At the rev-vdW-DF2 level, Ta(NH2)(HI) adsorbed on the N-terminated (10-11) surface of ε-TaN shows an adsorbate Ta–N bond length of 2.10 Å and an adsorbate N–H bond length of 1.02 Å.